Calculated properties

* α-quartz SiO2(0001) with 9.7 geminal silanols per nm², after 9.7 exchanges per nm² of OH for F, one impact of a neutral 50 eV Ar atom, incident along the normal, aimed at a point 0.1 Å from the highest Si atom, on a line that passes 0.91 Å from F 1.3 Å above the top and 0.10 Å from Si at the top, slab at 0 K, at the moment of the greatest force on the projectile: r2SCAN+rVV10 on r2SCAN geometries (remark: not checked against measurements; one trajectory, not a mean) E$_{pot}$ relative to the resting slab plus the isolated projectile 14.72 eV
* Ca-substituted ZnO (P63mc, Zn-site dopant fraction 1.39%, dopant density 5.9×10²⁰ cm⁻³), periodic array of neutral dopants, at the undoped r2SCAN lattice, no spin-orbit coupling: LAK on r2SCAN geometries (remark: not checked against measurements) energy shift of the top of the valence band on doping, with the cores of the host atoms lined up -0.003 eV, spectral weight retained by the valence band edge 98 %, calcium character of the valence band edge 0.1 %, ΔE$_C$ on doping (host-core aligned) 0.041 eV, retained spectral weight at the conduction band minimum (CBM) 98 %, proportion of the CBM wavefunction residing on Ca 0.3 %
* otherwise H-passivated (110) surface of Ge, band of the bend of GeH bonded to three Ge (4 modes per cell) beside the reacting site before the step H2S(g) → SH* + H* (at two bonded surface atoms (bare Ge and bare Ge)), 1.4 nm² cell: r2SCAN+rVV10 intensity-weighted average harmonic wavenumber 576 1/cm, harmonic freq. (deuterated, H → D) 411 1/cm
* β-silicon nitride, $\mathrm{Au_{Si}}$, charge -3: r²SCAN Bader charge on a single Si atom at 2.8 Å from the defect centre 3.07 e, q$_{Bader}$(N) averaged over 2 atoms 3.0 Å from the defect center -2.31 e, Bader charge on a single Si atom at 3.1 Å from the defect centre 3.08 e, Bader charge on a single Si atom at 3.2 Å from the defect centre 3.09 e, Bader charge on a single Si atom at 3.3 Å from the defect centre 3.08 e, Bader charge on a single N atom at 3.4 Å from the defect centre -2.31 e
* dissociation of adsorbed MoOCl$_4$ into adsorbed MoCl$_4$ and O on CH$_3$-precovered Mo(321) (7.2 CH$_3$ per nm²), 1.11 nm² cell: RPBE//rev-vdW-DF2 (remark: the barrier may be too high, as the path starts above the reactants' lowest state; the layer rearranges into a higher form than its reference, and a lower one may exist; the search may have missed a lower arrangement of the layer; the clean surface's value is doubtful) E$_{TS}$(covered) − E$_{TS}$(clean), both relative to the gas phase 6.05 eV
* ZnO(0001) (wurtzite, hydroxylated, 5.6 bridging OH/nm²), Cl atom (bonded to Hf, and to Zn of the surface; one of 3 alike) of intact adsorbed HfCl4, coverage 0.92 per nm²: r2SCAN ΔSCF on r2SCAN+rVV10 geometries (remark: its lab check passed, but had no case like this; the slab has an unscreened polarization field; the slab's own field lowers the top's lines by roughly 0.2 eV against the substrate's; a bond of the surface opens) Cl 2p3/2 core ionization energy (relative to the vacuum level of the surface with no adsorbate, calibrated using one experimental peak) 202.43 eV
* reaction Ti(N(CH3)2)2Cl2* + H* → Ti(N(CH3)2)Cl2* + HN(CH3)2* on Al-terminated γ-TiAl(110) precovered with 6.6 H per nm², 1.37 nm² cell: harmonic transition-state theory on RPBE//rev-vdW-DF2 (remark: the layer rearranges into a lower form than its reference; the layer has a lower arrangement that the search missed; the barrier may be too low, as DFT didn't follow the whole path; DFT didn't follow the whole path; may be too fast, as any rise to the separated fragments isn't counted) log10 of the forward rate constant in s⁻¹ at 200 °C, per site at unit coverages -4.8, log10 of the forward rate constant in s⁻¹ at 300 °C, per site at unit coverages -1.5, log10 of the forward rate constant in s⁻¹ at 400 °C, per site at unit coverages 0.8
* zinc-blende AlAs (F-43m), Ag migration by the interstitial mechanism, path: the lowest for long-range travel, charge +1: HSE (remark: a rival form or path lies close; not checked against measurements) migration volume (positive if pressure raises the barrier) 4.4 Å3, biaxial strain sensitivity of the activation energy for migration, (001) plane, tension positive -22 meV/%, lowest (signed) strain coefficient of the migration energy among orientations, under uniaxial tension along [110] -23 meV/%, upper limit over orientations of the slope of hopping barrier versus tensile strain, uniaxial loading along [110] 2 meV/%